formula; symmetry; case; functional; remark; result
In3Ga2As2Sb3; C2, #5; nitrogen replacing arsenic (next to 4 In), substituted fraction x = 1/6; r²SCAN50; doubtful; "theoretical max. energy gap near E_F 1.950 eV; theoretical energy of the lowest unoccupied state relative to the highest occupied state 1.950 eV"
CsKNa2TeSe; Pm, #6; -; r²SCAN; -; formation energy per atom -1.25 eV atom⁻¹
ZnO2; Pa-3; Sc substituting for Zn, 1 in 16; r²SCAN; -; "net magnetic moment of the simulation cell (spin only) 1 Bohr magnetons; maximum local spin moment 0.109 Bohr magnetons"
MnFe4Ni5; P4/m, #83; -; r²SCAN+rVV10; -; theoretical energy gap 0.00 eV
KFeF3; Pm-3m, #221; oxygen replacing fluorine, dopant: O, 16.7%; WC; -; "electronic DOS in a window of about ±0.4 eV centered on the Fermi energy 0.510 states/eV per atom; spin polarization near the Fermi level -78.36 %; net magnetic moment of the simulation cell (spin only) 8.833 Bohr magnetons; maximum local spin moment 3.651 Bohr magnetons"
CdGeTeO6; P312, #149; (11-20) face, 7.6 Å thick; mBEEF; -; ionization potential (IP) 7.64 eV
CsKLi2Cd2O4; Cm; -; r²SCAN; -; formation energy per atom -1.47 eV atom⁻¹
LaPtGe3; P2/m, #10; (100) face, 17.0 Å thick; r²SCAN; -; electronic DOS in a window of about ±0.2 eV centered on the Fermi energy 0.360 states/eV per atom
Tl2ZrF6; P-3m1, #164; (10-10) face, 10.5 Å thick; PBEsol; -; surface energy σ 0.11 J/m2
Sr-åkermanite (Sr2MgSi2O7); P-421m, #113; gold replacing magnesium, substituted fraction x = 1/4; r²SCAN; -; "net magnetic moment of the simulation cell (spin only) 1 Bohr magnetons; maximum local spin moment 0.329 Bohr magnetons"
Ba2SeH2; I4/mmm, #139; -; TASK; -; theoretical energy gap 3.51 eV
HfZr4SSe9; Cm; -; PET-MAD-S 1.6+D3(BJ) (machine-learned potential); -; bulk elastic modulus 36 GPa
Mg3V2O8; R-3m; -; HISS; -; "Voigt–Reuss–Hill shear modulus 74.05 GPa; E_VRH 186.6 GPa; C11 216.2 GPa; C12 70.06 GPa; C13 85.90 GPa; C33 257.7 GPa"
InAl5Sb6; P3m1, #156; neutral vacancy on the aluminum sublattice (site 1 of 5), 48-atom host supercell; TASK; -; maximum local spin moment 0.246 Bohr magnetons
ZrPtGe; Pnma; -; MGGAC; doubtful: the average over energy may be far from the value at the Fermi level itself, and can even change the other way; electronic DOS in a window of about ±0.4 eV centered on the Fermi energy 0.235 states/eV per atom
Cd2HgTe3; -; thin (100)-oriented layer, ~14 Å thick ({11-20} of the parent hexagonal lattice), outermost Te replaced by S; PBEsol; -; ionization potential (IP) 5.46 eV
NbWS4; R3m, #160; neutral vacancy on the sulfur sublattice (site 7 of 8), 36-atom supercell, elemental reference states; SevenNet-0 (machine-learned potential); doubtful: it includes the strain energy of another functional's geometry; energy of formation 2.80 eV
CaY2Cu2Al7; R-3m, #166; gallium replacing aluminum (6-fold site), substituted fraction x = 1/28; r²SCAN; -; electronic DOS in a window of about ±0.4 eV centered on the Fermi energy 0.368 states/eV per atom
La6Al2O; Fm-3m, #225; -; r²SCAN+D3(BJ); -; electronic DOS in a window of about ±0.4 eV centered on the Fermi energy 0.964 states/eV per atom
Au5Ag6Cu; Immm, #71; (001) face, 12.0 Å thick; HSE06; -; workfunction 4.47 eV
TaNbN; P21/m, #11; (010) face, 7.7 Å thick; PET-OMAD-S (machine-learned potential); -; surface energy σ 2.79 J/m2
GaAl2PSb2; Imm2, #44; (100) face, 4.2 Å thick; LDA; -; ionization potential (IP) 5.50 eV
Ba2LaNbO6; C2/m, #12; gallium replacing niobium, substituted fraction x = 1/4; HSE06; -; "theoretical max. energy gap near E_F 3.173 eV; theoretical energy of the lowest unoccupied state relative to the highest occupied state 0.547 eV; net magnetic moment of the simulation cell (spin only) 2 Bohr magnetons; maximum local spin moment 0.372 Bohr magnetons"
FeAlGe; I4mm, #107; neutral germanium antisite on the iron site, 27-atom host supercell; r²SCAN; -; "average displacement of first-nearest-neighbor atoms away from the defect site 0.068 Å; largest displacement magnitude among host-lattice atoms 0.219 Å"